1. Ga$_6$N$_5$As (P31m, No. 157): N12 hole effective mass (harmonic mean over directions) 0.399 m_e
2. SnGe$_8$Pb$_3$ (Pmm2, No. 25): vdW-DF-cx density of states within about 0.4 eV of the Fermi energy 0.176 states/eV per atom
3. As5AlN3P3 (P3m1): DFT-PBEsol cell volume per atom 19.1 Å3/atom
4. Sr$_2$GaSn (Amm2, No. 38): DFT-HSE06 (remark: doubtful: it includes the strain energy of another functional's geometry) heat of formation -0.61 eV per atom
5. MgGaAlSeS$_2$Te (P1, No. 1), under biaxial strain of -1.6% in the (001) plane: DFT-r2SCAN static dielectric constant ε$_0$ 8.2
6. Hf3Zr (Pmm2): DFT-r2SCAN bulk resistivity at room temperature 32.6 μΩ cm
7. Sr$_2$CuO$_4$ (I4/mmm, No. 139): MACE-MPA-0 (machine-learned potential) (remark: without LO-TO splitting) highest phonon wavenumber at q = 0 (without LO–TO splitting) 448 cm⁻¹
8. hexagonal PdTe, under uniaxial strain of +2.4% in the [1$\bar{1}$00] direction, other dimensions fixed: v2-sregTM density of states within about 0.2 eV of the Fermi energy 0.538 states/eV per atom
9. ordered In$_{0.5}$Ga$_{0.5}$ (P4/mmm, No. 123): DFT-PBEsol heat of formation 0.04 eV per atom
10. ordered InAs$_{0.25}$P$_{0.75}$ (Pm$\bar{3}$m, No. 221), under uniaxial strain of +2% in the [110] direction, other dimensions fixed: GFN1-xTB (tight binding) wavenumber of the lowest-lying optical phonon at the Brillouin zone centre (negative if imaginary) 29.91 cm⁻¹
11. Ce$_2$NBi (P4/nmm, No. 129): DFT-HSE06 density of states within about 0.2 eV of the Fermi energy 0.478 states/eV per atom, electron spin polarization in an energy window around E$_F$ 88.69 %, largest single-site spin moment (m$_{max}$) 0.928 μB
12. CaAu3Al2 (P6/mmm): r2SCAN+D3(BJ)-ATM (remark: doubtful) density of states within about 0.4 eV of the Fermi energy 0.385 states/eV per atom
13. ilmenite-type ZnTiO$_3$, under biaxial strain of +2.4% in the (0001) plane, other dimensions fixed: LDA+U theoretical direct gap E$_g$,dir 3.253 eV [lab value: unstrained ZnTiO3 (R-3): band gap = 3.06 eV]
14. Si$_9$C (R3m, No. 160): r2SCAN+rVV10+SOC heat of formation 0.19 eV per atom
15. BaTa$_2$O$_6$ (P$\bar{3}$1m, No. 162), under biaxial strain of +1.5% in the (11$\bar{2}$0) plane: DFT-PBEsol energy difference ΔE with respect to the unstrained lattice 2.747 meV/atom, avg. in-plane stress (+ = tension) 1.894 GPa
16. Hf$_2$GaP (P6$_3$/mmc, No. 194): DFT-HSE06 density of states within about 0.2 eV of the Fermi energy 0.263 states/eV per atom, modulus of rigidity (Hill average) 71.23 GPa, E$_{Hill}$ 179.7 GPa, second-order elastic constant C$_{11}$ 194.7 GPa, second-order elastic constant C$_{12}$ 85.14 GPa, second-order elastic constant C$_{13}$ 92.39 GPa